crystal	symmetry	system	functional	density of states within about 0.4 eV of the Fermi energy [states/eV per atom]
Ag$_3$TeS$_3$	P2$_1$/m	neutral sulfur vacancy defect (site 1 of 3), 28-atom cell	HSE	0.227
AlV$_2$C MAX phase	P6$_3$/mmc	copper at the vanadium position, 1 in 16	rVV10	0.565